low-density a-InGaZnO4 (ρ = 5.24 g/cm³), In atom (bonded to 5 O; 3.00 Å from the defect) at interstitial H (charge -1; as H on metal; nearest metals Ga at 1.5 Å, Zn at 2.7 Å, Ga at 2.8 Å, Ga at 3.0 Å and In at 3.0 Å); LAK on r²SCAN geometries (remark: such values missed their lab check, which had only other elements; a learned potential made the glass; usually not the lowest form at this charge); quadrupole coupling C_Q of ¹¹⁵In 366 MHz
a-SiO2 with an OH site density of 4.1 sites/nm², tricarbonyl(trimethylenemethane)ruthenium adsorbed on a full inhibitor layer of CF3COOH (bound by CF3COOH + OH* → C2O2F3* + H2O; 3.4 per nm²), less one molecule per cell,, 1.45 nm² supercell; transition-state theory on r²SCAN+rVV10 (remark: not checked against measurements; one patch of a glass that a learned potential made; the slab has a lower form; with estimated vibrations); Arrhenius activation energy of molecular desorption (250 °C) 0.54 eV; log10 of the prefactor of molecular desorption in s⁻¹ (250 °C) 17.6; log10 of the rate constant of molecular desorption in s⁻¹ (150 °C) 11.1; log10 of the rate constant of molecular desorption in s⁻¹ (250 °C) 12.4